- interstitial-site S at the 70° asymmetric boundary joining (10 $\bar{6}$ $\bar{4}$ 1) and (8 $\bar{6}$ $\bar{2}$ $\bar{9}$) grain surfaces in Ru (hcp), stability rank 3 (of 76 sites, from the most stable down) by ML interatomic potential, 0.99 solute atoms per nm² of area: r2SCAN (remark: not checked against measurements) segregation energy relative to the most stable bulk Ru site (negative = bound) -2.73 eV